Calculated properties

- tetragonal CoNiSi4 (space group P4/nmm, No. 129), (100) surface, 3.8 Å thick film: MACE-MPA-0 (machine-learned potential) surface energy 1.45 J/m2
- δ-TiH2 (space group Fm-3m), (110) surface, 13.9 Å film: DFT-PBEsol surface energy 1.91 J/m2